Simulation summary

Q: What does r2SCAN give for an O atom (bonded to 1 In, 1 Ga and 1 Zn; to 2 In and 1 Ga without the defect; 3.34 Å from the defect) at an O vacancy (charge 0; the missing O was bonded to 3 In and 1 Ga; nearest metals In at 1.6 Å, In at 2.2 Å, In at 2.5 Å, Ga at 2.6 Å and Zn at 3.4 Å) in amorphous InGaZnO4 of low density (4.75 g/cm³) (remark: not checked against measurements; a learned potential made the glass; with the core hole its sign may differ)?
A: The initial-state ΔBE(O 1s) vs. the O mean in the defect-free film is -0.16 eV and the ΔE_B(O 1s, initial state) with respect to the same site in the defect-free cell is -0.31 eV.